First-principles data

Compound; Symmetry; Case; Functional; Remark; Result
intermetallic Ru2RhCoAl4; P4/mmm, tetragonal; -; SevenNet-l3i5 (machine-learned potential); -; energy of formation -0.81 eV/atom
intermetallic MgLi2; Fd-3m, cubic; biaxial ε_∥ = +2%, (001) plane; DFT-r2SCAN; -; "density of states within about 0.2 eV of the Fermi level 0.473 states/eV per atom; energy relative to the unstrained cell 1.969 meV/atom; mean in-plane stress, positive in tension 0.716 GPa"
InGaAl4N6; Cm; -3% biaxial strain in the (010) plane; DFT-PBE; -; "longest distance from In to its first shell of neighbours 2.129 Å; strain normal to the (010) plane 2.254 %"
AlBN2; P3m1, trigonal; biaxial ε_∥ = -1.2%, (0001) plane; DFT (LDA); -; "energy relative to the unstrained cell 4.458 meV/atom; mean in-plane stress, positive in tension -7.645 GPa"
VSSe; P-6m2, hexagonal; in the ferromagnetic phase; WC; -; net moment 0.23 μB/atom
intermetallic Mo2NiAl; Fm-3m, cubic; P = 6 GPa; DFT-PBEsol; without LO-TO splitting; top optical phonon 363 cm-1
InGaTlSb3 (indium gallium thallium antimonide); Imm2, orthorhombic; -; DFT-PBEsol; -; volume 33.2 Å³/atom
Al2PSb; P4/mmm; -; DFT-r2SCAN; -; volume 20.0 Å³/atom
Pb2HfSnO6 (lead hafnium tin oxide); I4mm, tetragonal; -; DFT-r2SCAN; -; volume 13.9 Å³/atom
intermetallic NaSn3; Pm-3m, cubic; under uniaxial strain of +2.4% in the [001] direction, other dimensions fixed; PW91; -; density of states within about 0.2 eV of the Fermi level 0.441 states/eV per atom
ordered Na0.25Li0.75H; Pmmm, orthorhombic; biaxial ε_∥ = +0.75%, (100) plane; DFT-PBE; without LO-TO splitting; top optical phonon 1104 cm-1
ordered PbZr0.5Ti0.5O3; R3m, rhombohedral; biaxial ε_∥ = +0.5%, (0001) plane; DFT-r2SCAN; -; "hole mass (harmonic mean over directions) 0.673 m_e; energy relative to the unstrained cell 0.630 meV/atom; mean in-plane stress, positive in tension 1.488 GPa"
L11 CuPt; R-3m, rhombohedral; -; DFT-PBEsol; -; "mean Fermi velocity 7.505 10⁵ m/s; Drude plasma energy (mean over directions) 7.016 eV; Drude plasma energy (in the basal plane) 7.855 eV; Drude plasma energy (along c) 4.926 eV; resistivity times mean free path, ρλ (mean over directions) 8.252 10⁻¹⁶ Ω m²; resistivity times mean free path, ρλ (in the basal plane) 6.727 10⁻¹⁶ Ω m²"
Cu2ZnO4 (copper zinc oxide); I4_1/a, tetragonal; biaxial ε_∥ = +0.5%, (110) plane; DFT-PBEsol; -; "lattice constant c 8.100 Å; density 5.963 g/cm³; mean distance to the nearest neighbour 1.869 Å; shortest distance from Cu to its first shell of neighbours 1.850 Å; longest distance from Cu to its first shell of neighbours 1.858 Å; strain normal to the (110) plane -0.751 %"
AlB3N4; P-6m2; -; PBE+D3(BJ); -; calculated band gap 2.37 eV
Li2CuInAs2 (lithium copper indium arsenide); R3m, rhombohedral; P = 10 GPa; LAK; -; calculated band gap 0.33 eV